DFT results

r2SCAN gives monoclinic Sc3Ni4Ga2 intermetallic [#12] a volume of 15.4 Å³ per atom. r2SCAN gives CsTlPdF6 [Imma] a states at Fermi level with spin-orbit coupling of 0.18 per eV per atom. r2SCAN gives monoclinic O4 Sb1 Tm1 [#14] an electron density of states mass of 0.48 m_e, an effective density of conduction states at 300 K of 8.5e+18 per cm³, a distance to the next conduction band of 1.63 eV, a hole mass of 4.9 m_e, a hole density of states mass of 6.6 m_e and an effective density of valence states at 300 K of 4.3e+20 per cm³. r2SCAN shifted to the HSE06 gap + spin-orbit coupling predicts that CsBiF4 [Cmcm] has a refractive index at 589 nm (along a) of 1.67, a refractive index at 589 nm (along b) of 1.62 and a refractive index at 589 nm (along c) of 1.65. r2SCAN gives cubic ordered In0.75Ga0.25 [#225] a states at the Fermi level of 0.46 per eV per atom. r2SCAN predicts that hexagonal Y3Pd2Ag3 intermetallic [#189] has a mean Bader charge (Y) of 1.71 e, a mean Bader charge (Pd) of -1.47 e and a mean Bader charge (Ag) of -0.73 e. r2SCAN predicts that orthorhombic GdSn2 intermetallic [#63] has a resistivity times mean free path along worst axis of 25.5 ×10⁻¹⁶ Ω m². r2SCAN predicts that orthorhombic La2Pd2Sn intermetallic [#71] has a mean Bader charge (La) of 1.42 e, a mean Bader charge (Pd) of -1.03 e and a mean Bader charge (Sn) of -0.80 e. r2SCAN predicts that Pd6In5Ga [Cmmm] has a plasma frequency of 6.29 eV, a rms Fermi velocity of 9.63 ×10⁵ m/s, a resistivity times mean free path of 12.3 ×10⁻¹⁶ Ω m², a lowest plasma frequency of 5.76 eV, a highest plasma frequency of 6.73 eV and a resistivity times mean free path along best axis of 10.9 ×10⁻¹⁶ Ω m². r2SCAN predicts that rhombohedral strontium nickel boride (SrNi12B6) [#166] has a states at the Fermi level of 0.47 per eV per atom. r2SCAN predicts that monoclinic La2AgSn intermetallic [#11] has a states at the Fermi level of 0.48 per eV per atom. r2SCAN predicts that orthorhombic SrAg2InSn intermetallic [#44] has a resistivity times mean free path along worst axis of 20.7 ×10⁻¹⁶ Ω m².